compound  symmetry  case  method  volume [Å³ per atom]
CoCuSn  No. 107  under 8 GPa  r2SCAN+rVV10  13.4